First-principles data

| Formula | Symmetry | Functional | Remark | ΔH_mix relative to SnO2 (P42/mnm) and VO2 (P42/mnm) [meV/atom] |
|---|---|---|---|---|
| V3SnO8 | Immm | MACE-MPA-0 (machine-learned potential) | doubtful: the cell and its end members may not have kept one structure | 16.45 |